Simulation summary

Within RPBE, the (001) surface of AuBe [P213] (9.3 Å film) is found to have a WF of 4.1 eV. Within PW91, the (010) surface plane of Ag2Al3Co2 [Cm] (thickness t = 4.3 Å) is found to have a WF of 3.9 eV. A (10-10) thin film of AlSc2 (approximately 13 Å thick, with Mg on the outermost Sc sites) was studied in PBEsol, where its WF equals 4.1 eV. The (110) surface plane of B2HfTa [P4/mmm] (thickness t = 4.7 Å) was studied in PBEsol, where its WF equals 4.9 eV. The (010) surface plane of MnP-type PtSi (thickness t = 10.8 Å) was studied in AM05, where its WF equals 4.9 eV. In experiments on PtSi (Pnma), the work function is 4.97 eV. The (11-20) surface plane of Al2GaNi2 [P3m1] (thickness t = 4.0 Å) was studied in LDA, where its WF equals 4.7 eV. Within PBE, the (10-10) surface plane of ε-NTa [P-62m] (thickness t = 12.0 Å) is found to have a WF of 3.9 eV. In experiments on NTa (phase not stated), the work function is 4.3 eV (film, approximate, gate metal). The (10-10) surface plane of Mg2Zn [P-62m] (thickness t = 18.5 Å) was studied in PBE, where its WF equals 3.5 eV. Within PBEsol, the (11-20) surface plane of PTa [P-6m2] (thickness t = 11.5 Å) is found to have a WF of 4.2 eV. Within PBEsol, the (11-20) surface plane of MoRu [P-6m2] (thickness t = 5.5 Å) is found to have a WF of 4.4 eV. Within PBE, a two-dimensional structure of NbSbSe4 [P2/m] (2-layer-thick film) is found to have a WF of 5.3 eV. Within PBE, the (010) surface plane of GeSiW [Cmcm] (thickness t = 4.0 Å) is found to have a WF of 4.3 eV. Within LDA, the (100) surface plane of Al4CuIr [I422] (thickness t = 9.1 Å) is found to have a WF of 4.4 eV. The (010) surface of Mn3Pd2Au [Cmmm] (6.0 Å film) was studied in PBE, where its WF equals 4.2 eV. The (10-10) surface plane of CoCu [P63/mmc] (thickness t = 6.4 Å) was studied in RPBE, where its WF equals 3.9 eV. A (11-20) thin film of AlAs (thickness ≈ 9 Å) was studied in PBEsol, where its WF equals 5.1 eV.